First-principles data

formula, method, molar reaction entropy ΔrS at T = 298 K and p = 1 bar [J/(mol K)], zero-point energy correction to the reaction enthalpy [kJ mol⁻¹]
the gas-phase silylation Nb(CH3)3Cl2 + Si2H6 → Nb(SiH3)(CH3)3Cl + SiH3Cl, ωB97X-D3(BJ), -2.1, 2.8